Simulation summary

We ran r2SCAN+rVV10 on 2D HfOF2 (monolayer, NbOI2 prototype) (relaxed from a polar start) (remark: not checked against measurements; it has no polar well; another form is lower than the polar one) and found that its geometric thickness (between the outermost planes of atomic centers) is 2.56 Å.